Simulation summary

Formula; Space group; System; Functional; Remark; Formation energy [eV]
AlB₃P₂Sb₂; Cmm2, orthorhombic; neutral aluminum vacancy defect, 32-atom cell, chemical potentials of the pure elements; r²SCAN; -; 0.76
TiNbRu₄Al₂; R3̄m, rhombohedral; neutral antisite ruthenium on the titanium sublattice, 32-atom cell, chemical potentials of the pure elements; GGA-PBEsol; -; 2.57
Zn₂SnGeN₄; Pc, monoclinic; neutral nitrogen vacancy defect (site 4 of 4), 32-atom cell, chemical potentials of the pure elements; PET-OMat-S (machine-learned potential); -; 1.63
C54 TiGe2; Fddd; neutral Ti vacancy, 36-atom cell, Ge-rich; r²SCAN; -; 2.08
Al6PAs5; P3m1; neutral As vacancy (site 1 of 5), 36-atom cell, from the pure elements; MACE-MPA-0 (machine-learned potential); -; 3.38
lonsdaleite germanium; -; neutral native germanium interstitial, 48-atom cell, chemical potentials of the pure elements; LDA; doubtful: it includes the strain energy of another functional's geometry; 2.86
TaSiC2; P3m1; neutral Ta vacancy, 36-atom cell, from the pure elements; r²SCAN; -; 2.53
normal spinel dizinc stannate; -; neutral zinc vacancy defect, 28-atom cell, chemical potentials of the pure elements; GGA-PBEsol; -; 5.65
NbMoTe₄; P6̄m2, hexagonal; neutral niobium vacancy defect, 24-atom cell, chemical potentials of the pure elements; SevenNet-0 (machine-learned potential); doubtful: it includes the strain energy of another functional's geometry; 1.92
Mn2Pt3Ni3; P4mm; neutral Mn-on-Ni antisite (next to 4 Mn, 6 Ni and 2 Pt), 32-atom cell, from the pure elements; MACE-MPA-0 (machine-learned potential); -; 0.45
pyrite-type germanium(IV) oxide; -; neutral germanium vacancy defect, O-rich limit, 24-atom supercell; PBE+D3(BJ); doubtful: it includes the strain energy of another functional's geometry; 5.29
monostrontium ruthenate (SrRuO₃); Cmcm, orthorhombic; neutral strontium vacancy defect, 30-atom cell, chemical potentials of the pure elements; optB88-vdW; doubtful: it includes the strain energy of another functional's geometry; 5.88
GeSi₂; C2/m, monoclinic; neutral silicon vacancy defect (site 4 of 4), Si-rich limit, 36-atom supercell; GGA-PBEsol; doubtful: it includes the strain energy of another functional's geometry; 3.26
PbCdI₄; P3m1, trigonal; neutral iodine vacancy defect (site 1 of 4), 24-atom cell, chemical potentials of the pure elements; PET-OMat-S (machine-learned potential); doubtful: it includes the strain energy of another functional's geometry; 1.85
PtCuAl₃; P3m1, trigonal; neutral nitrogen in an interstitial position, 30-atom cell, chemical potentials of the pure elements; MACE-MPA-0 (machine-learned potential); -; -0.40
PbSi₅C₆; P3m1, trigonal; neutral antisite silicon on the carbon sublattice (site 1 of 6), 36-atom cell, chemical potentials of the pure elements; GGA-PBEsol; -; 2.91
Ge₃C; P6̄m2, hexagonal; neutral carbon vacancy defect, Ge-rich limit, 32-atom supercell; r²SCAN; -; 2.40
Zr₄Co₇Si₆; Im3̄m, cubic; neutral antisite silicon on the cobalt sublattice (6-fold site), 34-atom cell, chemical potentials of the pure elements; LDA; doubtful: it includes the strain energy of another functional's geometry; 2.58
SrMg₂Bi₂; P3̄m1, trigonal; neutral native magnesium interstitial, 30-atom cell, chemical potentials of the pure elements; GGA-PBEsol; doubtful; 1.14
ZnGa₂S₂Se₂; Cmm2, orthorhombic; neutral selenium vacancy defect, 28-atom cell, chemical potentials of the pure elements; GGA-PBEsol; doubtful: it includes the strain energy of another functional's geometry; 2.17
Ba2SrSi6; P-1; neutral Sr interstitial, 36-atom cell, from the pure elements; GGA-PBEsol; -; 3.29
magnesium germanium nitride (MgGeN₂); P3m1, trigonal; neutral antisite germanium on the magnesium sublattice, 36-atom cell, chemical potentials of the pure elements; GGA-PBEsol; -; 2.00
Li₃AgBe₄P₄; I4mm, tetragonal; neutral phosphorus vacancy defect (site 1 of 3), 24-atom cell, chemical potentials of the pure elements; PBEsol+D3; doubtful: it includes the strain energy of another functional's geometry; 2.83
AgCu7O4; P2/m; neutral Cu vacancy (site 3 of 4), 24-atom cell, from the pure elements; GGA-PBEsol; -; 0.52
GaAl4P3As2; Cm; neutral As vacancy (next to 1 Al and 3 Ga), 30-atom cell, from the pure elements; PBE+D3; doubtful: it includes the strain energy of another functional's geometry; 3.11
SnSiO4; Cmmm; neutral Si vacancy, 24-atom cell, from the pure elements; SevenNet-0+D3(BJ) (machine-learned potential); -; 13.50
Ti2TaNbRu4; P4/mmm; neutral Nb vacancy, 32-atom cell, from the pure elements; PET-OMat-S (machine-learned potential); -; 0.97
HfTiSe₂Te₂; P3m1, trigonal; neutral antisite titanium on the hafnium sublattice, 24-atom cell, chemical potentials of the pure elements; LDA; doubtful: it includes the strain energy of another functional's geometry; 0.48
Ga₃Al₅P₄Sb₄; R3m, rhombohedral; neutral gallium vacancy defect (site 2 of 3), 48-atom cell, chemical potentials of the pure elements; LDA; doubtful: it includes the strain energy of another functional's geometry; 2.37
MgZnO2; Cmmm; neutral O vacancy (site 2 of 2), 32-atom cell, from the pure elements; GGA-PBEsol; -; 4.81
InGaAs₂; P3m1, trigonal; neutral antisite arsenic on the indium sublattice, 36-atom cell, chemical potentials of the pure elements; PET-OMat-S (machine-learned potential); -; 1.33
In₂PSb; R3m, rhombohedral; neutral native antimony interstitial, 28-atom cell, chemical potentials of the pure elements; r²SCAN; -; 2.71